Simulation summary

formula & space group & system & method & remark & result \\
\hline
amorphous indium zinc oxide with an atomic In:Zn ratio of 1:1 & - & O atom (bonded to 2 In and 1 Zn; to 3 In and 1 Zn without the defect; 3.25 Å from the defect) at an O vacancy with one H 2.3 Å away (charge -1; as H on metal; the missing O was bonded to 1 In and 3 Zn; the metals nearest to the vacant site are In at 1.9 Å, Zn at 2.0 Å, Zn at 2.2 Å, Zn at 2.2 Å and In at 3.0 Å) & HSE06 on r²SCAN geometries & such values missed their lab check; a learned potential made the glass; it may ionize in a larger cell; metals trap two of the electrons, and in HSE06 such forms are almost never as stable as charge +1 & C_Q(¹⁷O) 4.30 MHz \\
monoclinic HfO2 & P2_1/c & Y(Hf)–Li(i) pair, charge 0, atom: Li with 5 O at 1.82 to 2.15 Å and 3 Hf at 2.43 to 2.85 Å, part of the defect & HSE06 ΔSCF on r²SCAN geometries & such values missed their lab check, which had only other elements & Li 1s BE shift referenced to the lithium-on-hafnium defect with charge -3 0.82 eV \\
isolated ZnO(0001) slab of 6 cation planes built from the P6_3mc wurtzite phase & - & adsorbate-free & r²SCAN+rVV10 & not checked against measurements; the relaxation didn't fully converge; unsure, as the film's gap is nearly or fully closed in r2SCAN+rVV10; it may have no barrier to the lower form; only metastable & ΔE_vac (P+ surface minus P− surface) -3.80 eV \\
clean Ta(110) & - & O atom (bonded to C, and to 3 Ta of the surface) of intact adsorbed HCOOH, surface coverage 0.81 nm⁻² & PBEsol ΔSCF on r²SCAN+rVV10 geometries & not checked against measurements & O 1s binding energy shift relative to O bonded to C in gas-phase HCOOH (work function of the adsorbate-free surface added) -1.70 eV \\
Ti3SiC2 & P6_3/mmc & potassium diffusion via vacancies, replacing silicon, with a silicon-site vacancy as its partner & optB86b-vdW on r²SCAN geometries & the same calculation in r2SCAN missed its lab check; diffusion in real samples may be far faster & activation energy for diffusion including the vacancy formation energy relative to bulk silicon 3.25 eV \\
AlN(0001) with three F for every four top Al atoms & - & recoil ejection of AlF from the surface, one trajectory at a recoil energy of 13.7 eV, collective outward-normal kick to AlF including bridging ligands, 3 Al-N and 1 F-Al surface bonds, Al 1.81 Å below the highest atom, 1.00 nm² cell, 0 K, departing species defined as the kicked atoms and any ligands hanging on them, excluding any that split off & r²SCAN molecular dynamics & - & maximum decelerating force on the outgoing fragment 6.75 eV/Å; height of the departing fragment above its starting position at the greatest restoring force 1.06 angstrom \\
C & Fd-3m & Mg on C's site next to N on C's site, charge +1, spin 1, about C3v symmetry, nucleus: C with 4 C at 1.48 to 1.55 Å, 1.48 Å from the atom with the most spin, mean of 3 alike & HSE06 & - & isotropic HFCC for ¹³C -7.86 MHz; axial component b of the carbon-13 hyperfine tensor (A∥ = a + 2b) 1.00 MHz; integrated spin magnetization in the atom's Voronoi volume 0.002 electrons; s-orbital spin population in the atom's PAW sphere -0.002 electrons; p-projected spin magnetization within the atom's PAW sphere -0.004 electrons \\
clean Ir(111) & - & band of the bend of CH bonded to two C and Ir (mixed with the bend of CH bonded to two C and Pt; the 2nd highest in wavenumber of 6 such; one mode per cell) at the reacting site after the step Pt(MeCp)Me3 → Pt(MeCp)Me2* + Me*, A_cell = 1.0 nm² & PBEsol & such values missed their lab check in r2SCAN+rVV10; other bonds also changed, which the equation doesn't show; the product may have lower forms & ν̃_harm 1187 cm^-1 \\
MoP & P-6m2 & zinc interstitial migration & r2SCAN & - & QTAIM charge of Zn in the ground-state configuration -0.01 e; Zn magnetic moment in the lowest-energy configuration 0 μB; relaxation volume in the lowest-energy state 14.9 Å3; closest Zn-P contact in the lowest-energy structure 2.13 angstrom; closest Zn-Mo contact in the lowest-energy structure 2.53 angstrom \\
subsurface chlorine occupying an interstitial position in Si-terminated IrSi(011) & - & with b < a < c, Cl loading of 1.3 atoms/nm², energetically preferred site down to 2.15 Å beneath the surface & RPBE on rescaled rev-vdW-DF2 geometries & the same calculation in rev-vdW-DF2 missed its lab check on pure metals; a host atom moved far off its site; metastable, as a structure with a displaced host atom lies over 1 eV lower & reaction energy for HCl(g) → Cl(absorbed) + ½ H2(g) (negative if exothermic) 5.66 eV; energy relative to adsorbed Cl 6.73 eV \\
polar orthorhombic (Pca21) HfO2 with Sc on 6.25% of the cation sites and compensating vacancies on 1.56% of the O sites & - & epitaxially strained to the (111) plane of the polar phase at -2% biaxial strain, in its own lowest-energy orientation, single Hf30Sc2O63 SQS & HSE06 on r²SCAN+rVV10 geometries & not checked against measurements & highest occupied energy level vs. that of the ferroelectric Pca2_1 film, aligned on the anions 0.00 eV; CBO with respect to the polar Pca21 film, aligned at the anions 0.01 eV \\
gas-phase dissociative electron attachment e⁻ + TaCl3(OiPr)2 → TaCl2(OiPr)2 + Cl⁻ & - & - & r²SCAN-D4//ωB97X-D3(BJ) & not checked against measurements & thermodynamic energy threshold E_thr at 0 K 0.75 eV \\
α-cristobalite SiO2(101) slab bearing 4.9 single silanols (≡Si-OH) per square nanometer of surface & - & band of the antisymmetric deformation of CH3 bonded to O (2 modes per cell) at the reacting site after the step O-H* + SiMe3(OMe) → O-SiMe2(OMe)* + CH4, A_cell = 1.6 nm² & PBEsol & not checked against measurements; the product may have lower forms & infrared intensity I_⊥ (per cell, field perpendicular to the surface plane) 1.2 km/mol \\
bare beta-Si3N4 (0001) & - & band of the umbrella of CH3 bonded to Si (2 modes per cell) at the reacting site after the step SiMe3(NMe2) → SiMe3* + NMe2*, A_cell = 1.5 nm² & r²SCAN+rVV10 & such values missed their lab check in r2SCAN+rVV10; the product may have lower forms & ω_harm (intensity-weighted mean) 1277 cm^-1; harmonic wavenumber after deuteration (H → D) 1004 cm^-1 \\
the product complex of the gas-phase protolysis Si(NH2)(OCH3)3 + NH3 → Si(NH2)2(OCH3)2 + CH3OH & - & singlet & ωB97M-V//ωB97X-D3(BJ) & not checked against measurements & enthalpy change from the free reactants at 298 K 16.6 kJ mol⁻¹ \\
wurtzite GaN & P63mc & Fe on Ga's site next to interstitial N, charge 0, spin 2, about Cs symmetry, nucleus: Ga with 4 N at 1.86 to 1.92 Å, 3.49 Å from the atom with the most spin & HSE06 & the isotropic part lacks core polarization & gallium-69 hyperfine parameter along the principal axis of weakest coupling -15.4 MHz; middle principal value of A(⁶⁹Ga) by magnitude -16.3 MHz; ⁶⁹Ga principal hyperfine coupling constant (largest in magnitude) -23.7 MHz \\
gas-phase ligand exchange Pt(CH3)3Cp + AlCl3 → Pt(CH3)2CpCl + Al(CH3)Cl2 & - & - & transition-state theory with Eckart tunneling on PBE0-D3(BJ)//ωB97X-D3(BJ) & not checked against measurements; a lower saddle may exist & log₁₀ of the second-order rate constant (cm³ molecule⁻¹ s⁻¹) in the infinite-pressure limit at 100 °C -26.0; log₁₀ of the second-order rate constant (cm³ molecule⁻¹ s⁻¹) in the infinite-pressure limit at 200 °C -23.8; log₁₀ of the second-order rate constant (cm³ molecule⁻¹ s⁻¹) in the infinite-pressure limit at 300 °C -22.4; log₁₀ of the second-order rate constant (cm³ molecule⁻¹ s⁻¹) in the infinite-pressure limit at 400 °C -21.4 \\
a single Zn adatom at a B step (with a triangular microfacet) of Ru(0001) & - & - & transition-state theory on RPBE with PBEsol's prefactor & the same calculation in r2SCAN+rVV10 missed its lab check on barriers & rate constant k(25 °C) per path for hops along the step's lower edge 1.1e+07 s⁻¹; rate constant k(100 °C) per path for hops along the step's lower edge 1.3e+08 s⁻¹; rate constant k(250 °C) per path for hops along the step's lower edge 2.1e+09 s⁻¹; rate constant k(400 °C) per path for hops along the step's lower edge 9.7e+09 s⁻¹ \\
N on Si's site with added H near the interface of pseudomorphic Si0.75Ge0.25 on Si(001) & - & in the Si0.75Ge0.25, 3.1 Å away from interface 1 & r2SCAN & one site in one model; not checked against measurements & final-minus-initial energy of the passivation reaction, exchanging atoms with molecular H2, at E_F = E_v + E_g/2 of Si0.75Ge0.25 -0.62 eV \\
aqueous cleavage of the Si-Si bond of SiH2(NH2)-SiH3 (a cluster model of silicon-rich nitride) by F⁻ & - & with 3 extra explicit water molecules and 1 M etchant, via an associative route & B3LYP-D4/C-PCM & this method missed its lab check & Gibbs free energy rise ΔG (25 °C, between the two barrier-defining points of ωB97M-V) 85.9 kJ mol⁻¹ \\
GaAs(110), with one OH on each top Ga and one H on each top As & - & recoil ejection of Ga(OH) from the surface, kick along the outward normal to the group Ga(OH) as a whole, which has 3 Ga-As bonds to the surface and whose Ga lies 1.94 Å below the highest atom, 1.35 nm² cell at 0 K & r2SCAN & - & mean length of its Ga-As bonds to the surface before the kick 2.45 angstrom; Ga-O bond distance internal to the group, pre-kick 1.82 angstrom; O-H bond distance internal to the group, pre-kick 0.97 angstrom; initial net Bader charge of the group 0.45 e; QTAIM charge of the kicked Ga atom prior to the kick 1.09 e; mean Bader charge on the bonded As neighbors before the kick -0.44 e \\
Ge(111), with one H on each top Ge atom, after adsorbing 21.7 O per nm² & - & reaction 1/2 O2(g) → O(surface), 1.25 nm² cell & HSE06//r²SCAN+rVV10 & r2SCAN+rVV10 missed its lab check on metals; a rebuilt layer, which a real surface needn't reach & mean reaction energy between zero coverage and this coverage -2.49 eV; mean ΔE_rxn from 14.4 nm⁻² up to this coverage -2.64 eV \\
6-layer stack of BN in Ab Bc Ca Bc Ab Bc stacking & - & stacking listed bottom to top, anions in uppercase & HSE06 on r²SCAN+rVV10 geometries & not checked against measurements & projected weight of the lowest-energy conduction band state on layer 5 from the bottom 9 %; projected weight of the lowest-energy conduction band state on layer 6 from the bottom 2 % \\
RuAl & Pm-3m & Ru migration by the vacancy mechanism, self-diffusion & r2SCAN & not checked against measurements; activation energies built on it missed their lab check & E_m (3D) 2.08 eV \\
Al2Cu & I4/mcm & unsupported (100) film with a thickness of 0.8 nm, made, 8 atomic layers, Al termination on both faces, as-cut d_12 = 1.09 Å to the subsurface Al layer, ordered N overlayer on the top face, coverage 3.5 atoms nm⁻², T = 300 K, I ∥ [010] & RPBE on rescaled r²SCAN geometries & not checked against measurements; partly reconstructed from the ideal cut & conductance per unit width in the ballistic limit (Fermi energy shifted by -0.2 eV) 4.99 G₀/nm; conductance per unit width in the ballistic limit (Fermi energy shifted by -0.1 eV) 5.54 G₀/nm; conductance per unit width in the ballistic limit (Fermi energy shifted by +0.1 eV) 5.06 G₀/nm; conductance per unit width in the ballistic limit (Fermi energy shifted by +0.2 eV) 4.74 G₀/nm \\
amorphous ZnSnO3 network & - & reaction Zn-O + H2O → Zn-OH + H-O of one molecule with one Zn-O bond, at one 2 Å bond chosen for a low-energy saddle point, where the Zn under attack has 4 O neighbours and the leaving O has 2 Zn and 1 Sn, its other bonds lying at 97° and 125° to this one & PBE0-D3(BJ) on r²SCAN+rVV10 geometries & barely checked against measurements; a learned potential made the glass; other bonds change too; probably about 0.2 eV too low, to judge by coupled cluster on molecules; the search is unsure in glasses with a metal; includes a lasting rearrangement of the glass & transition-state energy relative to the gas-phase molecule and pristine glass 0.24 eV \\
amorphous gallium zinc oxide with an atomic Ga:Zn ratio of 5:1 & - & Zn atom (bonded to 4 O; 3.64 Å from the defect) at an O vacancy (charge 0; the missing O was bonded to 2 Ga and 1 Zn; nearest metals Ga at 1.2 Å, Ga at 1.6 Å, Zn at 2.5 Å, Ga at 3.1 Å and Ga at 3.3 Å) & HSE06 on r²SCAN geometries & such values missed their lab check; a learned potential made the glass & ⁶⁷Zn NQCC (C_Q) -16.9 MHz \\
dissociation of CHCHC* into CCHC* and H* on the Si-terminated HfSi(210) surface (lattice parameters b < c < a) & - & - & harmonic transition-state theory on rev-vdW-DF2 & this method missed its lab check on barriers & decadic logarithm of the forward rate coefficient in s⁻¹ at 200 °C 1.4; decadic logarithm of the forward rate coefficient in s⁻¹ at 300 °C 3.4; decadic logarithm of the forward rate coefficient in s⁻¹ at 400 °C 4.9; base-10 logarithm of the per-site reverse rate constant in s⁻¹ at 300 °C and unit coverages 7.7 \\
zinc-blende ZnS & F-43m & H on S's site & r²SCAN with HSE06 band edges & this method missed its lab check & upper limit of the stable charge-state range 1 e; lowest stable defect charge state -1 e \\
α-Al2O3 & R-3c & C(Al)–C(Al) pair, charge -2, Ci symmetry, local vibrational mode: the 3rd highest of 5, shared by the defect's C and C & HSE06 at r²SCAN's lattice & its lab check passed, but had no case like this & ν_harm 1395 cm^-1 \\
gaseous In2(C5H9O2)2(C4H9)4 in the saturated vapor over solid In2(C5H9O2)2(C4H9)4 (C5H9O2 has SMILES [O-]CC1CCCO1, C4H9 has SMILES [CH2-]C(C)C) & - & 1-formula-unit primitive cell of a hypothetical P-1 molecular crystal, packed as in the analogous Al compound & rev-vdW-DF2 & this method missed its lab check on differences between like compounds; melting and decomposition are ignored; this method overstates metal-organics' vapor pressures, on average over tenfold; this functional's sublimation energies depend on the pseudopotentials & mole fraction x at the 1 Torr vapor-pressure temperature 0.97 \\
amorphous gallium zinc oxide with an atomic Ga:Zn ratio of 1:2 & - & Ga atom (neighbours O at 1.84, 1.87 and 1.89 Å; nearest metal Zn at 2.57 Å; 2.09 Å from the defect) with the most spin in its sphere at an O vacancy (charge +1; the missing O was bonded to 2 Ga and 1 Zn; nearest metals Zn at 1.4 Å, Ga at 2.1 Å, Ga at 2.5 Å, Ga at 2.7 Å and Ga at 3.3 Å) & r2SCAN & not checked against measurements; a learned potential made the glass; this method's Ga and In couplings were 30 to 70% too small in two measured radicals; the isotropic part lacks core polarization; this form is never the stable one in HSE06 & ⁶⁹Ga isotropic hyperfine coupling constant 1821 MHz; principal hyperfine parameter A_ii(⁶⁹Ga), smallest by absolute value 1745 MHz; principal value of A(⁶⁹Ga) with the second-largest magnitude 1746 MHz; largest-magnitude ⁶⁹Ga A-tensor principal component 1972 MHz \\